Computed values

CaCuCd2 (space group Cmcm); r2SCAN meta-GGA; ρ: 6.40 g/cc; energy relative to competing phases: 22 meV atom⁻¹; cohesive energy: 2.29 eV/atom; DOS(EF): 0.40 per eV per atom
Mg2RhSi (space group P63/mmc); r2SCAN meta-GGA; ρ: 4.48 g/cc; energy relative to competing phases: -26 meV atom⁻¹; cohesive energy: 3.97 eV/atom; DOS(EF): 0.19 per eV per atom
GdRuGa3 (space group Pm-3m); r2SCAN+rVV10; ρ: 8.93 g/cc; energy relative to competing phases: 17 meV atom⁻¹; cohesive energy: 4.63 eV/atom; DOS(EF): 0.34 per eV per atom
Ba3Ge6O9N4 (space group P3); r2SCAN meta-GGA; ρ: 5.07 g/cc; energy relative to competing phases: 1 meV atom⁻¹; cohesive energy: 5.13 eV/atom
MnIr5 (space group P2/m); r2SCAN+rVV10; ρ: 20.15 g/cc; energy relative to competing phases: 17 meV atom⁻¹; cohesive energy: 7.00 eV/atom; DOS(EF): 0.76 per eV per atom
AgSbTe2 (space group R-3m); r2SCAN+rVV10; ρ: 7.24 g/cc; energy relative to competing phases: 11 meV atom⁻¹; cohesive energy: 2.84 eV/atom; DOS(EF): 0.25 per eV per atom; vs experimental value: AgSbTe2 (Fm-3m): density 7.12 g/cm³ (X-ray density)
ScBC (space group Cmcm); r2SCAN meta-GGA; ρ: 3.48 g/cc; energy relative to competing phases: 80 meV atom⁻¹; cohesive energy: 6.57 eV/atom; DOS(EF): 0.17 per eV per atom
ZrMoN (space group P4/nmm); DFT (PBEsol); ρ: 8.45 g/cc; energy relative to competing phases: 27 meV atom⁻¹; DOS(EF): 0.43 per eV per atom
CaPt4In6 (space group I-42m); r2SCAN meta-GGA; ρ: 10.26 g/cc; energy relative to competing phases: 26 meV atom⁻¹; cohesive energy: 4.24 eV/atom; DOS(EF): 0.45 per eV per atom
Nd3GaO6 (space group Cmc21); HSE06+D3; ρ: 6.84 g/cc; energy relative to competing phases: -8 meV atom⁻¹
LiTaO2 (space group P63/mmc); r2SCAN+rVV10; ρ: 9.73 g/cc; energy relative to competing phases: -43 meV atom⁻¹; cohesive energy: 6.55 eV/atom
La3Ti4O12 (space group Amm2); r2SCAN+rVV10; ρ: 5.69 g/cc; energy relative to competing phases: 23 meV atom⁻¹; cohesive energy: 7.12 eV/atom; DOS(EF): 0.26 per eV per atom